DFT results

We ran PBEsol on tetragonal Hf₄VCN₄ [I4mm] and found that its ΔE_f is -1.6 eV per atom.